With HISS, we obtain for a 2D sheet of Mg$_{2}$SeI$_{2}$ a calculated width of the largest electronic gap close to E$_{F}$ of 3.990 eV and a calculated energy of the lowest unoccupied state relative to the highest occupied state of 3.990 eV.

Calculations on TiZrGe [P-62m, no. 189] with mBEEF (remark: doubtful: it includes the strain energy of another functional's geometry) yield a ΔH$_{f}$ of -0.79 eV atom⁻¹.

With DFT (PBEsol), we obtain for SnAg$_{5}$Se$_{6}$ [C2/m, no. 12] a DOS within ~0.4 eV of E$_{F}$ of 0.423 states/eV per atom.

Calculations on Rh$_{2}$TiSi [I4/mmm, no. 139] with MACE-MPA-0 (machine-learned potential) yield a ΔH$_{f}$ of -0.88 eV atom⁻¹.

With MACE-MPA-0 (machine-learned potential), we obtain for Sc3Ru2Co [P4/mmm] an elastic tensor component C$_{44}$ of 45.29 GPa, a Hill-averaged Poisson ratio of 0.306, an aggregate compressional wave velocity V$_{P}$ of 5.675 km s⁻¹, a shear sound speed (polycrystalline) of 3.002 km s⁻¹ and a Debye temperature (elastic) of 394.6 K.

With r2SCAN meta-GGA, we obtain for the (100) surface of La2Ni2Ga [Cmmm] (7.9 Å film) a DOS within ~0.2 eV of E$_{F}$ of 0.700 states/eV per atom.

Calculations on SnZnCu$_{2}$SeTe$_{3}$ [Cm, no. 8] with DFT (PBEsol) yield an average volume per atom of 26.6 A^3/atom.

Calculations on Hf2ZrS4Se2 [Cm] with r2SCAN+D3(BJ) yield an average volume per atom of 23.5 A^3/atom.

With PET-OMat-S (machine-learned potential), we obtain for a tellurium substitutional on arsenic in K$_{3}$BAs$_{2}$ [C2/c, no. 15] (site fraction 1/8) a substitution energy of 0.18 eV.

Calculations on SrRuO3 [Imma] with r2SCAN meta-GGA yield a DOS within ~0.4 eV of E$_{F}$ of 0.291 states/eV per atom, a spin polarization ratio near the Fermi energy of -85.19 % and a highest spin moment of any atom of 1.427 μ_B. In the lab, SrRuO3 (perovskite, Pnma) shows an ordered moment of 1.4 μB (for Ru, neutron diffraction).

Calculations on a 2D sheet of ordered InTe$_{0.5}$Se$_{0.5}$ [P-3m1, no. 164] (2L) with TASK yield an average electron effective mass of 0.20 m0.

With LC-ωPBE, we obtain for ordered Cs$_{1.5}$Rb$_{0.5}$CdSnTe$_{4}$ [P222, no. 16] a calculated band gap E$_{g}$ of 6.11 eV.

With DFT (PBEsol), we obtain for Gd substituting for Y in Y2ScGa2 [P4/mbm] (1 in 12) a unit-cell parameter a of 7.393 Å, a lattice parameter c of 4.219 Å, a ⟨d⟩ from the doped site to its 6 NNs of 3.054 Å and a lattice volume change on a per-atom basis of 0.151 %.

Calculations on the (100) surface of CaMgIn [Pnma] (7.7 Å film) with r2SCAN+SOC yield a work function φ of 3.03 eV.

With r2SCAN+SOC, we obtain for the Sn$_{3}$CdTe$_{4}$ (110) surface [P4/mmm, no. 123] (slab thickness = 15.5 Å) (remark: doubtful: the k-mesh, or the interpolation on it, may be too coarse) a DOS within ~0.2 eV of E$_{F}$ of 0.146 states/eV per atom.

With r2SCAN+rVV10, we obtain for a sulfur substitutional on oxygen (site 3 of 3) in double perovskite WNiCa$_{2}$O$_{6}$ (site fraction 1/24) a calculated width of the largest electronic gap close to E$_{F}$ of 1.621 eV and a calculated energy of the lowest unoccupied state relative to the highest occupied state of 1.621 eV.

With r2SCAN meta-GGA, we obtain for the InCo$_{4}$S$_{8}$ (001) surface [F-43m, no. 216] (slab thickness = 4.8 Å) a magnetization M of 0.23 Bohr magnetons per atom.

Calculations on the neutral sulfur vacancy (next to 2 As) in a sheet of AsS$_{2}$ (30-atom supercell) with r2SCAN meta-GGA (remark: doubtful) yield an electron affinity (EA) of 3.82 eV.

Calculations on a platinum substitutional on cobalt in AlCo$_{3}$Zr$_{2}$ [P6$_{3}$/mmc, no. 194] (5.56% Pt-doped) with r2SCAN+SOC (remark: doubtful: the average over energy may be far from the value at the Fermi level itself, and can even change the other way) yield a DOS within ~0.4 eV of E$_{F}$ of 0.860 states/eV per atom.

Calculations on a cobalt substitutional on iron in Al$_{2}$FeLiO$_{6}$ [C2/m, no. 12] (site fraction 1/5) with HSE06 hybrid DFT (remark: not the ground state; doubtful: two programs disagree under PBEsol) yield a substitution energy of 1.60 eV.

Calculations on the (100) surface of FePtCu2 [I-4m2] (3.7 Å film) with r2SCAN meta-GGA yield a mean nearest-neighbor separation of 2.534 Å, a distance between the top and bottom atomic planes of the slab of 1.995 Å and a minimum atomic pair distance r$_{min}$ of 2.526 Å.

Calculations on a neutral aluminum antisite on the tantalum site in AlCoTaLi [F-43m, no. 216] (supercell size: 32 atoms, reference: pure elements) with r2SCAN meta-GGA yield an E$_{form}$ of 0.84 eV.

With MS0, we obtain for the CuNiLaCa (010) surface [Amm2, no. 38] (slab thickness = 7.9 Å) a DOS within ~0.2 eV of E$_{F}$ of 0.859 states/eV per atom.

Calculations on Nb$_{2}$Ta [Cmmm, no. 65] with PET-MAD-S 1.6 (machine-learned potential) yield a lowest optical phonon frequency at Γ (imaginary shown as negative) of 71.50 cm^-1.

Calculations on Zn$_{5}$Hg$_{2}$S$_{6}$Se [Cm, no. 8] with DFT (PBEsol) yield a G$_{Hill}$ of 27.29 GPa, a Young's modulus (Voigt–Reuss–Hill average) of 72.50 GPa and a Hill-averaged Poisson ratio of 0.328.

With HSE06 hybrid DFT, we obtain for LaLuO3 [Pnma] a median ħω of optical transitions of 10.75 eV.

With vdW-DF2, we obtain for a barium substitutional on strontium in Pt$_{3}$IrSr$_{2}$Ge$_{4}$ [C222, no. 21] (site fraction 1/6) a DOS within ~0.4 eV of E$_{F}$ of 0.485 states/eV per atom.

Calculations on the neutral magnesium vacancy in PtIrScMg [P4mm, no. 99] (32-atom supercell) with DFT (PBEsol) yield a DOS within ~0.4 eV of E$_{F}$ of 0.285 states/eV per atom.

With r2SCAN meta-GGA, we obtain for a gold substitutional on silicon in cubic perovskite SrSiO$_{3}$ (site fraction 1/8) a net spin magnetization integrated over the cell of 1 μ_B and a highest spin moment of any atom of 0.547 μ_B.

Calculations on a lutetium substitutional on ytterbium in Yb$_{4}$As$_{3}$ [I-43d, no. 220] (site fraction 1/16) with r2SCAN meta-GGA yield a DOS within ~0.4 eV of E$_{F}$ of 0.530 states/eV per atom.

Calculations on MnLi$_{2}$TeO$_{6}$ [R3, no. 146] with HSE06 hybrid DFT yield a calculated width of the largest electronic gap close to E$_{F}$ of 2.947 eV, a calculated energy of the lowest unoccupied state relative to the highest occupied state of 2.947 eV and a highest spin moment of any atom of 2.748 μ_B.

Calculations on a chlorine substitutional on selenium (site 1 of 3) in YBaBSe$_{4}$ [P2$_{1}$/m, no. 11] (site fraction 1/16) with r2SCAN meta-GGA yield a net spin magnetization integrated over the cell of 1 μ_B and a highest spin moment of any atom of 0.265 μ_B.